Calculated properties

Task: estimate the HSE06 result for monoclinic LaLuO₈Ta₂ (C2, #5).
Answer: mean Lu–neighbor distance (8 nearest neighbors) 2.372 angstrom and mean La–neighbor distance (8 nearest neighbors) 2.469 angstrom

Q: What does r2SCAN give for orthorhombic Ca₃Lu₂Rh₆Y (Cmmm, #65)?
A: The mean Lu–neighbor distance (8 nearest neighbors) is 2.852 angstrom.